First-principles data

[r²SCAN] Mo6FeRh3N2 (P21): site-resolved magnetic moment (Fe) = 3.09 μB
[r²SCAN] Ni2Rh6Pt (C2/m): site-resolved magnetic moment (Ni) = 0.96 μB, site-resolved magnetic moment (Pt) = 0.24 μB
[r²SCAN] Ta2Fe7 (Fmmm): site-resolved magnetic moment (Ta) = -0.53 μB
[r²SCAN] Ba2AlGe (Amm2): site-resolved magnetic moment (Al) = 0.10 μB